* cubic yttrium oxide [Ia-3], copper substitutional on yttrium (CuY), charge -2, on the Y site with 6 O at 2.25 to 2.33 Å, atom: Y with 6 O at 2.15 to 2.36 Å, 3.5 Å from the defect: r²SCAN ΔSCF (remark: such values missed their lab check, which had only other elements) Y 3d binding energy shift with respect to the corresponding site in the pristine bulk -0.88 eV, ΔEB(Y 3d) relative to the perfect-crystal Y site average -0.80 eV, Y 3d BE shift due to initial-state effects, relative to the same lattice site in the pristine bulk -0.85 eV, screening contribution to the Y 3d binding-energy shift with respect to the corresponding site in the pristine crystal -0.03 eV